First-principles data

Formula  Symmetry  System  Method  Remark  Shortest Cd-Te bond length at the Te core [Å]  Maximum Cd–Te bond length at the Te core [Å]
cadmium telluride  No. 216  Shockley partial with its Burgers vector at 30° to the dislocation line, Burgers vector 1/6⟨112⟩, line along ⟨110⟩, glide plane (111), core structure: glide set, unreconstructed, dipole array with cores 22 Å apart  r²SCAN  not checked against measurements  2.76  3.10